First-principles data

With HISS+SOC, we obtain for Cl6Fr2KTl3 [Amm2] a calculated Eg of 4.04 eV.

Calculations on GePb2Te3 [P-3m1] (under an applied pressure of 6 GPa) with vdW-DF3-opt1 (remark: without LO-TO splitting) yield a highest-frequency Γ mode without LO–TO splitting of 154 cm-1.

With optPBE-vdW, we obtain for CuRh [Amm2] an atomic volume of 13.4 Å3/atom.

With HISS, we obtain for Al4As4InP [R3m] (under uniaxial strain of +0.75% in the [0001] direction) a calculated Eg of 1.70 eV.

With r2SCAN, we obtain for cobalt monogermanide [P6/mmm] (remark: without LO-TO splitting) a highest-frequency Γ mode without LO–TO splitting of 371 cm-1.

Calculations on Ir2PdGa3 [P4/mmm] with PBEsol yield a ΔEf of -0.47 eV atom⁻¹.

With PBEsol, we obtain for BaNiO2S2Sr2 [P1] (remark: doubtful: the gap is so narrow that the bands may be inverted) a mh* (harmonic average over directions) of 4.099 mₑ.

Calculations on Co2RuTa2V [C2/m] with r2SCAN (remark: without LO-TO splitting) yield a highest-frequency Γ mode without LO–TO splitting of 337 cm-1.